First-principles data

* NbW₂O₈ (niobium tungsten oxide) (Amm2, No. 38): DFT (PBEsol) (remark: doubtful: it includes the strain energy of another functional's geometry) formation enthalpy -2.34 eV per atom
* Na6SbPS8 (P-4): DFT (PBE) formation enthalpy -0.82 eV per atom
* BeSiCTe (R3m): PBE+D3(BJ) formation enthalpy 0.60 eV per atom
* CuPt-ordered GaP₀.₅As₀.₅: DFT (PBE) formation enthalpy -0.37 eV per atom